- gaseous MoCl4(OiPr)⁻, triplet, anion of: tetrachloro(isopropoxo)molybdenum: ωB97X-D3(BJ) largest ∠Cl–Mo–O 118 °
- gaseous MoCl3(OtBu)⁺, doublet, cation of: (tert-butoxo)trichloromolybdenum: ωB97X-D3(BJ) largest ∠Cl–Mo–O 118 °
- gaseous MoCl3(OMe), name: trichloro(methoxo)molybdenum: ωB97X-D3(BJ) largest ∠Cl–Mo–O 113 °